crystal & theory & remark & result \\
\hline
gas-phase reaction WH5 → WH4 + H & r²SCAN-D4//PBE0-D3(BJ) & not checked against measurements & bond dissociation enthalpy at 298 K 228.8 kJ/mol \\
gas-phase reaction Ga(NMe2)2 → Ga(NMe2) + NMe2 & CCSD(T)//PBE0-D3(BJ) & not checked against measurements & bond dissociation enthalpy at 298 K 100.7 kJ/mol \\
gas-phase reaction Ga(NH2)2(NMe2) → Ga(NH2)2 + NMe2 & ωB97M(2)//PBE0-D3(BJ) & not checked against measurements & bond dissociation enthalpy at 298 K 323.0 kJ/mol \\
gas-phase reaction GaEt3(C2H4) → GaEt3 + C2H4 & PBE0-D3(BJ) & this method missed its lab check; a ligand is only loosely held & bond dissociation enthalpy at 298 K 26.8 kJ/mol; reaction entropy at 298 K and 1 bar 136 J/(mol K) \\